Relaxed structures from a DFT study of the aqueous equilibrium [Mo(OH)4(H2O)2] + C4H6O6 ⇌ [Mo(C4H3O6)(OH)(H2O)2] + 3 H2O; ligand, in any protonation state: L-tartrate

They can include metastable forms and fragments. Learned potentials proposed many of the starting structures.

A dissolved species (4 C, 10 H, 1 Mo and 10 O atoms, triplet), relaxed in B3LYP-D4 in a continuum of water:
25
pbc="F F F"
Mo 0.058 -1.773 -0.064
O -0.938 -1.143 1.631
C -1.491 0.034 1.619
O -2.111 0.516 2.563
C -1.317 0.803 0.295
O -0.592 0.018 -0.631
C -0.609 2.143 0.531
O 0.637 1.874 1.171
C -0.338 2.898 -0.786
O -0.453 4.108 -0.873
O 0.089 2.167 -1.803
H -2.326 1.018 -0.1
H -1.238 2.785 1.163
O 1.805 -0.483 0.607
O -1.448 -2.805 -0.631
O 1.158 -3.137 0.762
O 1.103 -2.247 -1.922
H 1.055 2.698 1.467
H -0.002 1.192 -1.555
H 2.568 -0.473 0.008
H 1.542 0.459 0.755
H -1.379 -3.219 -1.509
H 1.066 -3.28 1.719
H 1.999 -2.618 -1.836
H 1.163 -1.535 -2.582

A dissolved species (4 C, 8 H, 1 Mo and 9 O atoms, triplet), relaxed in B3LYP-D4 in a continuum of water:
22
pbc="F F F"
Mo -0.107 -0.445 1.191
O 0.645 -1.745 -0.218
C 1.449 -1.188 -1.086
O 1.992 -1.788 -2.006
C 1.624 0.322 -0.856
O 1.313 0.614 0.499
C 0.664 1.157 -1.735
O 1.043 1.085 -3.088
C -0.822 0.784 -1.559
O -1.224 0.42 -0.388
O -1.566 0.894 -2.538
H 2.659 0.621 -1.081
H 0.75 2.194 -1.358
O -2.042 -1.383 1.499
O 0.652 -1.409 2.648
O -0.74 1.072 2.616
H 0.221 1.117 -3.611
H -1.031 0.771 3.495
H 1.13 -2.234 2.452
H -1.392 1.729 2.318
H -2.547 -1.643 0.708
H -2.671 -0.944 2.099

A dissolved species (4 C, 8 H, 1 Mo and 9 O atoms, triplet), relaxed in B3LYP-D4 in a continuum of water:
22
pbc="F F F"
Mo 1.068 -0.356 0.845
O -0.856 -1.007 1.192
C -1.968 -0.881 0.546
O -2.911 -1.664 0.663
C -2.17 0.349 -0.367
O -3.195 0.109 -1.297
C -0.917 0.848 -1.115
O -0.028 1.377 -0.123
C -0.177 -0.273 -1.858
O 0.79 -0.791 -1.157
O -0.498 -0.637 -2.982
H -2.445 1.171 0.323
H -1.22 1.637 -1.814
O 1.767 -2.026 1.398
O 1.091 0.788 2.37
O 3.041 0.37 0.323
H -3.727 -0.627 -0.943
H 0.552 2.057 -0.51
H 2.73 -2.153 1.327
H 1.885 1.326 2.537
H 3.69 0.476 1.04
H 3.5 -0.094 -0.399

A dissolved species (4 C, 10 H, 1 Mo and 10 O atoms, triplet), relaxed in B3LYP-D4 in a continuum of water:
25
pbc="F F F"
Mo -1.66 -1.388 0.113
O 1.982 1.943 1.736
C 0.949 2.15 0.928
O -0.161 2.367 1.379
C 1.257 2.097 -0.576
O 0.116 2.31 -1.355
C 1.993 0.784 -0.954
O 3.273 0.791 -0.349
C 1.199 -0.456 -0.53
O -0.07 -0.364 -0.743
O 1.781 -1.415 -0.016
H 1.961 2.921 -0.779
H 2.074 0.77 -2.055
O -0.536 -2.786 0.741
O -2.052 0.082 1.26
O -3.34 -2.412 1.054
O -2.466 -1.507 -1.618
H 3.486 -0.128 -0.1
H -0.433 1.505 -1.291
H -3.34 -1.934 -1.644
H -4.187 -1.934 1.086
H -1.46 0.86 1.209
H 0.411 -2.597 0.547
H 2.77 1.649 1.216
H -3.545 -3.31 0.741

A dissolved species (4 C, 10 H, 1 Mo and 10 O atoms, singlet), relaxed in B3LYP-D4 in a continuum of water:
25
pbc="F F F"
Mo -1.433 -0.615 0.847
O -1.089 1.414 1.132
C -0.771 2.11 0.079
O -0.716 3.338 0.063
C -0.44 1.281 -1.17
O -0.689 -0.096 -0.94
C 1.035 1.492 -1.563
O 1.923 1.308 -0.469
C 1.478 0.551 -2.704
O 2.272 0.905 -3.561
O 1.006 -0.682 -2.663
H -1.071 1.651 -1.998
H 1.17 2.521 -1.921
O -3.106 -0.77 0.698
O -0.834 -2.637 0.456
O 0.987 -0.593 1.359
O -1.341 -1.048 2.976
H 1.653 0.532 0.069
H 0.279 -0.713 -1.937
H -0.432 -2.875 -0.396
H -0.426 -3.202 1.135
H 1.202 -0.207 2.225
H 1.395 -1.474 1.364
H -0.898 -1.848 3.304
H -1.153 -0.341 3.615

A dissolved species (4 C, 8 H, 1 Mo and 9 O atoms, singlet), relaxed in B3LYP-D4 in a continuum of water:
22
pbc="F F F"
Mo -0.048 0.719 1.609
O -1.648 -0.156 0.636
C -1.875 -1.062 -0.253
O -2.885 -1.771 -0.253
C -0.868 -1.164 -1.417
O -0.975 -2.437 -2.006
C 0.599 -0.847 -1.026
O 0.735 0.52 -0.634
C 1.073 -1.678 0.173
O 1.527 -2.815 0.012
O 0.943 -1.097 1.317
H -1.171 -0.374 -2.133
H 1.238 -1.059 -1.895
O -0.772 2.57 0.897
O -0.519 0.653 3.219
O 1.857 1.648 1.804
H -0.545 -2.42 -2.875
H 0.386 1.118 -1.317
H -0.194 3.33 0.712
H -1.539 2.625 0.301
H 2.668 1.14 1.631
H 2.014 2.558 1.499

A dissolved species (4 C, 10 H, 1 Mo and 10 O atoms, singlet), relaxed in B3LYP-D4 in a continuum of water:
25
pbc="F F F"
Mo -1.866 0.379 -0.33
O -0.777 2.063 0.249
C 0.434 2.151 -0.21
O 1.147 3.148 -0.078
C 0.938 0.894 -0.942
O -0.07 -0.073 -1.063
C 2.15 0.316 -0.186
O 1.778 0.096 1.159
C 2.601 -0.981 -0.852
O 2.564 -2.071 -0.318
O 3.052 -0.776 -2.087
H 1.295 1.225 -1.935
H 2.985 1.034 -0.254
O -2.85 0.934 -1.593
O -3.431 0.614 1.205
O -2.37 -1.714 -0.393
O -0.854 -0.375 1.715
H 2.537 -0.214 1.677
H 3.328 -1.623 -2.488
H -3.313 1.279 1.903
H -3.784 -0.178 1.644
H -2.835 -2.144 0.344
H -1.722 -2.355 -0.733
H 0.126 -0.337 1.609
H -1.062 -1.291 1.955

A dissolved species (4 C, 10 H, 1 Mo and 10 O atoms, singlet), relaxed in B3LYP-D4 in a continuum of water:
25
pbc="F F F"
Mo 1.547 0.48 0.21
O 1.116 -1.505 0.672
C 0.028 -2.002 1.168
O 0.012 -3.023 1.859
C -1.302 -1.297 0.824
O -1.548 -1.339 -0.583
C -1.296 0.173 1.266
O -0.363 0.975 0.598
C -2.686 0.785 1.02
O -2.644 1.858 0.248
O -3.723 0.349 1.484
H -2.104 -1.82 1.362
H -1.139 0.184 2.362
O 1.542 2.305 -0.925
O 3.271 -0.314 -0.885
O 2.455 1.014 1.531
O 0.6 -0.279 -1.856
H -1.786 -2.243 -0.841
H -1.671 1.965 0.04
H 0.717 2.815 -0.999
H 2.007 2.386 -1.774
H 3.515 0.066 -1.745
H 3.34 -1.279 -0.983
H -0.258 -0.688 -1.582
H 0.369 0.434 -2.471

A dissolved species with 12 outer waters (4 C, 32 H, 1 Mo and 21 O atoms, triplet), relaxed in B3LYP-D4 in a continuum of water:
58
pbc="F F F"
Mo 1.599 0.488 0.336
O 2.413 -0.321 -1.409
C 3.127 0.509 -2.121
O 3.706 0.206 -3.159
C 3.136 1.932 -1.541
O 2.843 1.871 -0.16
C 2.056 2.818 -2.208
O 2.395 3.105 -3.542
C 0.641 2.226 -2.111
O 0.314 1.604 -1.036
O -0.128 2.413 -3.067
H 4.12 2.397 -1.707
H 2.026 3.746 -1.603
O -0.118 -0.652 0.394
O 2.588 -0.674 1.472
O 0.927 1.578 2.036
H 1.562 3.118 -4.047
H 0.418 1.106 2.755
H 2.964 -1.501 1.06
H 0.391 2.404 1.836
H -0.358 -1.359 -0.279
H -0.851 -0.643 1.092
O -0.62 3.657 1.503
H -1.021 4.028 2.303
H -1.342 3.162 1.048
O -0.91 -3.333 2.677
H -0.657 -3.798 1.865
H -0.089 -2.859 2.968
O 1.837 -2.951 -1.89
H 2.09 -2.001 -1.881
H 0.869 -2.922 -1.743
O -3.01 -1.129 -2.242
H -2.869 -0.183 -2.526
H -3.566 -1.533 -2.926
O 1.187 -1.815 3.602
H 0.624 -1.071 3.9
H 1.712 -1.424 2.867
O -2.205 1.978 -0.012
H -1.333 1.712 -0.388
H -2.521 1.196 0.468
O -0.544 0.37 3.893
H -1.291 0.015 3.353
H -0.933 0.916 4.592
O -0.898 -2.509 -1.275
H -1.294 -3.224 -0.752
H -1.661 -2.054 -1.72
O 3.396 -3.031 0.393
H 3.156 -3.745 1.004
H 2.793 -3.139 -0.384
O -2.733 1.501 -2.76
H -1.806 1.777 -2.953
H -2.834 1.759 -1.821
O -2.065 -0.925 2.082
H -1.84 -1.867 2.283
H -2.862 -0.924 1.491
O -4.108 -0.909 0.302
H -3.759 -0.978 -0.619
H -4.666 -0.117 0.303

A dissolved species with 12 outer waters (4 C, 32 H, 1 Mo and 21 O atoms, triplet), relaxed in B3LYP-D4 in a continuum of water:
58
pbc="F F F"
Mo 0.536 0.498 0.651
O 1.183 -0.827 -0.829
C 2.108 -0.357 -1.603
O 2.631 -0.992 -2.524
C 2.476 1.103 -1.302
O 2.123 1.399 0.034
C 1.685 2.072 -2.216
O 2.144 1.997 -3.547
C 0.169 1.838 -2.155
O -0.357 1.571 -1.015
O -0.477 1.928 -3.21
H 3.552 1.267 -1.466
H 1.859 3.083 -1.803
O -1.462 -0.099 0.755
O 1.118 -0.661 2.041
O 0.085 1.994 2.091
H 1.355 2.023 -4.121
H -0.325 1.677 2.958
H 1.186 -1.622 1.795
H -0.479 2.76 1.768
H -1.802 -0.724 0.021
H -1.836 -0.4 1.638
O -2.338 -0.942 3.083
H -1.859 -1.8 3.259
H -3.285 -1.136 3.163
O -1.425 3.979 1.199
H -1.96 4.384 1.899
H -2.07 3.528 0.6
O -2.91 2.509 -0.591
H -3.43 1.842 -0.117
H -2.069 2.051 -0.818
O -0.948 1.101 4.339
H -0.156 0.604 4.656
H -1.543 0.397 3.992
O 4.1 3.897 -4.124
H 3.383 3.248 -3.951
H 3.639 4.709 -4.379
O -2.357 -0.135 -3.384
H -1.77 0.652 -3.317
H -3.253 0.228 -3.46
O -0.354 -3.655 -0.98
H -0.753 -4.535 -1.049
H 0.295 -3.597 -1.733
O -2.281 -1.669 -1.096
H -1.596 -2.376 -1.16
H -2.258 -1.162 -1.944
O -0.944 -3.204 3.483
H -0.271 -3.282 2.764
H -0.43 -3.15 4.303
O 0.891 -3.292 1.424
H 0.468 -3.448 0.539
H 1.625 -3.922 1.485
O 1.383 -0.316 4.727
H 1.289 -1.186 5.144
H 1.341 -0.491 3.753
O 1.456 -3.434 -2.979
H 1.032 -3.375 -3.849
H 1.887 -2.554 -2.842

A dissolved species with 12 outer waters (4 C, 34 H, 1 Mo and 22 O atoms, singlet), relaxed in B3LYP-D4 in a continuum of water:
61
pbc="F F F"
Mo -1.835 -0.547 -0.548
O -1.388 1.43 0.009
C -0.852 2.185 -0.896
O -0.664 3.396 -0.747
C -0.448 1.464 -2.192
O -0.843 0.116 -2.178
C 1.076 1.559 -2.388
O 1.805 0.961 -1.333
C 1.464 0.923 -3.728
O 1.006 1.284 -4.794
O 2.357 -0.054 -3.651
H -0.923 2.012 -3.025
H 1.364 2.62 -2.454
O -3.488 -0.475 -0.904
O -1.413 -2.573 -1.014
O 0.433 -0.746 0.233
O -2.078 -1.223 1.516
H 1.281 0.246 -0.88
H 2.609 -0.157 -2.705
H -0.841 -2.843 -1.791
H -1.237 -3.169 -0.247
H 0.652 -0.256 1.072
H 0.829 -1.639 0.365
H -1.659 -2.094 1.726
H -1.781 -0.523 2.157
O -0.928 -3.658 1.433
H -1.161 -4.5 1.851
H 0.06 -3.598 1.423
O -1.167 -1.164 -4.469
H -0.626 -0.706 -5.13
H -1.066 -0.617 -3.638
O 2.734 -1.557 3.077
H 2.557 -1.87 3.977
H 2.17 -0.754 2.963
O 0.011 -3.216 -3.155
H -0.346 -2.509 -3.755
H 0.949 -2.999 -3.041
O 2.315 2.519 0.94
H 2.181 2.043 0.091
H 3.278 2.449 1.128
O -1.528 1.091 2.761
H -1.557 1.478 1.86
H -2.405 1.287 3.174
O 0.113 5.061 -2.836
H -0.132 4.457 -2.098
H 0.518 5.826 -2.402
O -4.768 -0.919 2.327
H -3.873 -1.147 1.993
H -5.025 -1.668 2.886
O -4.082 1.371 3.712
H -4.182 1.232 4.666
H -4.407 0.536 3.292
O 1.665 -3.053 1.098
H 2.134 -2.595 1.846
H 2.329 -3.585 0.634
O 1.168 0.594 2.458
H 0.295 0.874 2.804
H 1.567 1.377 1.996
O 5.014 2.301 1.611
H 5.611 2.26 0.847
H 5.158 1.461 2.074

A dissolved species with 12 outer waters (4 C, 34 H, 1 Mo and 22 O atoms, singlet), relaxed in B3LYP-D4 in a continuum of water:
61
pbc="F F F"
Mo -0.668 0.477 0.093
O -0.805 2.541 0.331
C -0.826 3.246 -0.769
O -1.072 4.448 -0.8
C -0.491 2.457 -2.047
O -0.37 1.081 -1.786
C 0.822 2.991 -2.648
O 1.917 2.904 -1.76
C 1.124 2.237 -3.949
O 0.367 2.215 -4.9
O 2.293 1.611 -3.975
H -1.298 2.655 -2.774
H 0.68 4.047 -2.929
O -2.281 -0.083 0.205
O 0.206 -1.45 -0.403
O 1.602 1.021 0.212
O -0.258 0.127 2.266
H 1.785 2.188 -1.089
H 2.746 1.796 -3.121
H 1.11 -1.419 -0.791
H 0.26 -2.095 0.352
H 1.999 1.446 1.019
H 2.21 0.291 -0.066
H -0.78 -0.628 2.64
H 0.68 -0.097 2.522
O -3.945 1.304 -1.724
H -3.337 1.525 -2.445
H -3.388 0.824 -1.082
O -2.097 -4.09 0.014
H -2.7 -3.594 0.608
H -2.115 -3.538 -0.801
O 2.829 -2.684 1.544
H 3.431 -3.383 1.839
H 1.931 -3.087 1.52
O -0.772 -0.829 -3.611
H 0.076 -1.277 -3.746
H -0.572 -0.085 -2.981
O 2.199 -0.481 3.153
H 2.632 0.359 2.901
H 2.567 -1.186 2.577
O 0.276 3.584 2.642
H -0.189 3.259 1.836
H -0.27 3.283 3.384
O -1.504 -2.051 3.28
H -1.688 -2.123 4.228
H -2.369 -2.147 2.809
O 0.134 -3.369 1.475
H -0.585 -3.78 0.934
H -0.343 -2.97 2.237
O -3.547 -2.176 1.525
H -3.247 -1.383 1.028
H -4.496 -2.055 1.682
O 2.595 2.207 2.4
H 1.791 2.763 2.582
H 3.32 2.828 2.233
O -2.576 -2.166 -1.989
H -1.911 -1.779 -2.607
H -2.644 -1.493 -1.289
O 2.889 -1.166 -0.698
H 3.609 -1.262 -1.339
H 3.066 -1.791 0.048
